Crystal; Space group; Case; Method; Shortest interatomic distance to N at the core in charge state +1 [angstrom]; Loewdin partial charge of the nitrogen atom at the dislocation core, for overall defect charge +1 [e]; Distance r from the core center, most stable site, charge state +1 [angstrom]; Excess Voronoi cell volume in the defect-free core at its preferred segregation site (charge state +1) [%]
hexagonal SiC; P63mc, hexagonal; N_C at the C core of the vacancy-type Frank partial dislocation, 4H polytype, b = 1/4[0001], line direction ⟨11-20⟩, fault plane (0001), lowest-energy core found, one defect every 12.3 Å along the line; r2SCAN; 1.79; -0.90; 2.3; -13.0